Compound, Case, Method, Remark, C 1s XPS peak position on a binding-energy scale zeroed at the adsorbate-free surface's vacuum level and calibrated with one measured line [eV]
α-cristobalite SiO2(101) with 4.9 single silanols per nm², "C atom (in C2F4; bonded to 2 F and C, and to O of the surface) of reacted C2F4 (turned into C2HF4O (with OH from the slab, on Si)), coverage 0.61 per nm²", r2SCAN ΔSCF on r2SCAN+rVV10 geometries, "its lab check passed, but had no case like this; other products may be lower", 296.99